Task: estimate the BEEF-vdW, on RPBE's structures result for a (10-10) slab of hexagonal Sc4As3Se (No. 187).
Answer: energy of adsorption E_ad of nitrogen at the BEEF-vdW level 0.18 eV